Calculated properties

Y3Ni6Al2 [Im-3m] / r²SCAN / mass per unit volume: 6.38 g/cc / decomposition energy (negative if stable): -14 meV per atom / cohesive energy (E_coh): 4.84 eV/atom / DOS(E_F): 0.55 per eV per atom
CaTi2Rh3 [P4/mmm] / r²SCAN / mass per unit volume: 7.43 g/cc / decomposition energy (negative if stable): -18 meV per atom / cohesive energy (E_coh): 5.36 eV/atom / DOS(E_F): 0.63 per eV per atom
CaNiSn2 [Cmcm] / r²SCAN / mass per unit volume: 6.08 g/cc / decomposition energy (negative if stable): 11 meV per atom / cohesive energy (E_coh): 3.76 eV/atom / DOS(E_F): 0.41 per eV per atom
Mg5NbRh6 [Cmmm] / r²SCAN / mass per unit volume: 7.73 g/cc / decomposition energy (negative if stable): -21 meV per atom / cohesive energy (E_coh): 4.55 eV/atom / DOS(E_F): 0.39 per eV per atom